formula & symmetry & case & method & remark & result \\
\hline
atomic nitrogen incorporated interstitially just below the Si-terminated (111) facet of C54 TiSi$_{2}$ & - & axes a < b < c, 1.5 N atoms/nm², most stable site up to 2.15 Å deep & rev-vdW-DF2 & the clean surface is partly reconstructed & lowest of the three vibrational frequencies of N (host atoms fixed) 366 cm⁻¹; N local vibrational mode (LVM) frequency, middle of three, host frozen 385 cm⁻¹; wavenumber ν̃ of the highest of three localised nitrogen vibrations in a static lattice 671 cm⁻¹ \\
reaction H$_{2}$O + GeHF(GeH$_{3}$)$_{2}$ → GeH$_{4}$ + GeHF(OH)(GeH$_{3}$) in aqueous solution & - & purely implicit solvation in pure water, undissociated molecules at 1 M & PBE0-D3(BJ)/SMD//B3LYP-D4 & checked against only a few measurements & change in Gibbs energy on reaction at 25 °C -5.2 kJ mol⁻¹ \\
free-standing rock-salt (Fm-3m) MgO(100) slab with 12 cation layers & - & clean slab & one-shot HSE06 on r2SCAN+rVV10 orbitals and geometries & not checked against measurements; the k-mesh can miss a band edge & ionization energy averaged over both surfaces 6.24 eV; electron affinity averaged over both surfaces 1.15 eV; calculated band gap (counting any surface states) 5.1 eV \\
monoclinic HfO2 & P21/c & interstitial Au, charge +1, atom: Hf with 7 O at 2.06 to 2.25 Å and 1 Au at 2.65 Å, 2.7 Å from the defect & r2SCAN ΔSCF & such values missed their lab check, which had only other elements; the frozen core may make Hf's shifts 10 to 20% too large & Hf 4f XPS chemical shift relative to the defect-free host 0.27 eV; initial-state Hf 4f binding-energy shift with respect to the pristine crystal 0.40 eV; screening contribution to the Hf 4f binding-energy shift with respect to the pristine crystal -0.13 eV \\
the gas-phase reaction Ca(OH)2 → Ca(OH) + OH & - & - & PBE0-D3(BJ) & not checked against measurements & DH_298 (bond dissociation enthalpy) 435.3 kJ mol⁻¹; molar reaction entropy Δ_rS_m at 298 K and 1 bar 138 J/(mol K) \\
dissociative electron attachment to gas-phase SiF$_{3}$(NH$_{3}$) yielding F⁻ and SiF$_{2}$(NH$_{3}$) & - & - & ωB97M-V//ωB97X-D3(BJ) & not checked against measurements & thermochemical threshold at 0 K 0.78 eV \\
gas-phase reaction SnH3(iPr) → SnH2 + C3H8 & - & - & transition-state theory on PBE0-D3(BJ) & not checked against measurements & log10 of the high-pressure-limit rate constant in s⁻¹ at 200 °C -9.5; log10 of the high-pressure-limit rate constant in s⁻¹ at 300 °C -5.4; log10 of the high-pressure-limit rate constant in s⁻¹ at 400 °C -2.6 \\
H-covered Si(001)-2×1, strained by −1.5% in its plane & - & reaction Ge (second layer) + Si (top layer) → Ge (top layer) + Si (second layer) (direct exchange between the top two layers; the two bonded atoms swap places directly, with no adatom or vacancy to help), 2.29 nm² cell & transition-state theory on r2SCAN+rVV10 & not checked against measurements; a spin crossing wasn't calculated; a structure isn't fully relaxed & log10(k/s⁻¹) at 400 °C -11.3; log10(k/s⁻¹) at 600 °C -5.5; log10(k/s⁻¹) at 800 °C -1.8; log10(k/s⁻¹) at 1000 °C 0.7 \\
vapor-phase oxidative addition (OA) step RhCl(PF₃) + SiH₂Cl₂ → RhH(SiHCl₂)Cl(PF₃) & - & - & ωB97M-V//ωB97X-D3(BJ) & this method missed its lab check on activation energies; a lower saddle may exist; one step's saddle wasn't found in DFT & H(TS) − H(separated reactants) at 298 K for triplet step 2 of 2 49.6 kJ mol⁻¹ \\
ligand loss from Al(N(CH$_{3}$)$_{2}$)2* to give Al(N(CH$_{3}$)$_{2}$)* and N(CH$_{3}$)$_{2}$* on aluminum/scandium-terminated Al$_{3}$Sc(111) & - & - & harmonic transition-state theory on optB88-vdW//rev-vdW-DF2 & the same calculation in rev-vdW-DF2 missed its lab check on barriers & log10 of the forward rate coefficient in s⁻¹ at 200 °C 6.2; log10 of the forward rate coefficient in s⁻¹ at 300 °C 7.5; log10 of the forward rate coefficient in s⁻¹ at 400 °C 8.5; log₁₀(k_−1/s⁻¹), reverse step, per site with θ = 1 for each reacting adsorbate, T = 300 °C 10.5 \\
gas-phase reaction [Mg(vinyl)2]2 → 2 Mg(vinyl)2 & - & - & ωB97M(2)//PBE0-D3(BJ) & not checked against measurements & dissociation enthalpy ΔH at 298 K 137.4 kJ mol⁻¹ \\
amorphous InGaZnO4 of low density (5.53 g/cm³) & - & Ga atom (bonded to 4 O at 1.84 to 1.87 Å), defect-free, quenched sample 5 & HSE06 on r2SCAN geometries & such values missed their lab check; a learned potential made the glass; the sign means little, as η is near 1 & C_Q(⁷¹Ga) 13.3 MHz \\